Computed values

ωB97M(2)//PBE0-D3(BJ) gives the gas-phase reaction BH2(NMe2) → BH + HNMe2 (remark: not checked against measurements) a reaction enthalpy at 298 K of 518.0 kJ/mol.